Computed values

Compound, Symmetry, Functional, Result
Rb7Ag3W2O8, Cm, r²SCAN+rVV10, density 4.09 g/cm³; energy above competing phases 184 meV/atom; cohesive energy 4.26 eV/atom
LiBaIrH6, R3m, r²SCAN, density 4.94 g/cm³; energy above competing phases 16 meV/atom; cohesive energy 3.36 eV/atom
Yb4Rh7P6, Im-3m, r²SCAN, density 9.92 g/cm³; energy above competing phases 77 meV/atom; cohesive energy 5.03 eV/atom; states at Fermi level 1.29 per eV per atom
cubic RbNa2As, "Fm-3m, no. 225", r²SCAN, density 3.26 g/cm³; energy above competing phases 43 meV/atom; cohesive energy 1.91 eV/atom
rhombohedral Na2TlAgF6, "R3, no. 146", r²SCAN, density 5.33 g/cm³; energy above competing phases 11 meV/atom; cohesive energy 3.48 eV/atom
orthorhombic Sr3NbSb3O, "Pnma, no. 62", r²SCAN, density 4.66 g/cm³; energy above competing phases 40 meV/atom; cohesive energy 4.22 eV/atom
monoclinic CuAsTe, "P21/m, no. 11", rev-vdW-DF2, density 6.53 g/cm³; states at Fermi level 0.281 per eV per atom
trigonal RbHTe, "P-3m1, no. 164", r²SCAN, density 3.28 g/cm³; cohesive energy 2.40 eV/atom
monoclinic Rb2TaO3(OH), "Cm, no. 8", r²SCAN, density 5.85 g/cm³; energy above competing phases 20 meV/atom; cohesive energy 5.20 eV/atom
CaBN, Cmcm, r²SCAN, density 2.86 g/cm³; cohesive energy 5.39 eV/atom; states at Fermi level 0.196 per eV per atom
orthorhombic thallium(I) orthovanadate, "Imm2, no. 44", r²SCAN, density 7.68 g/cm³; cohesive energy 4.46 eV/atom
cubic Ni3PdBe4, "Im-3m, no. 229", r²SCAN, density 7.07 g/cm³; energy above competing phases 44 meV/atom; cohesive energy 4.60 eV/atom; states at Fermi level 0.40 per eV per atom